Pt5Al2O4 (space group P3m1) was studied in r2SCAN meta-GGA, where its net magnetization equals 0.00 μB/atom.
Within r2SCAN+U, CuNa2O4Zr (space group C2/m, no. 12) is found to have a net magnetization of 0.00 μB/atom.